DFT results

compound; system; method; remark; oxygen-17 quadrupolar coupling C_Q [MHz]
amorphous InGaZnO₄ (a-InGaZnO₄); "O atom (bonded to 2 Ga and 2 Zn; 2.75 Å from the defect) at an O vacancy holding two H (charge +2; as one H on metal and a hydroxyl; the missing O was bonded to 2 Ga and 1 Zn; nearest metals Ga at 2.0 Å, Zn at 2.1 Å, Ga at 2.5 Å, Ga at 3.1 Å and In at 3.4 Å)"; HSE06 on r2SCAN geometries; "such values missed their lab check; a learned potential made the glass"; 4.43